At the LAK with a full core hole on r2SCAN geometries level, the O atom (of those within 4 Å) whose 1s level changes most at an O vacancy (charge +2) in amorphous InGaZnO4 of low density (4.75 g/cm³) (remark: such values missed their lab check; a learned potential made the glass; some sites aren't minima in HSE06; some sites include a lasting rearrangement of the glass) shows a mean of 36 site-resolved O K-edge NEXAFS onsets (threshold of 0.25 Mb, spectra broadened by 1 eV and calibrated to the experimental peak of ZnO) of 531.57 eV, a minimum O K-edge absorption onset over 36 sites (cross-section threshold 0.25 Mb, 1 eV broadening, calibrated to the measured ZnO peak) of 529.71 eV, an upper end of the range of oxygen K-edge onsets across 36 sites (defined at 0.25 Mb, 1 eV spectral broadening, energy axis calibrated with the measured ZnO peak) of 532.36 eV, a standard deviation (1σ) of the O K-edge absorption onset over 36 sites of 0.63 eV, a mean O K-edge absorption threshold energy over the 3 sites coordinated to 2 Ga and 1 Zn (defined at 0.25 Mb, 1 eV broadening, energy axis calibrated on the measured ZnO peak) of 531.86 eV and a mean O K-edge absorption threshold energy over the 5 sites coordinated to 2 In and 1 Ga (defined at 0.25 Mb, 1 eV broadening, energy axis calibrated on the measured ZnO peak) of 531.08 eV.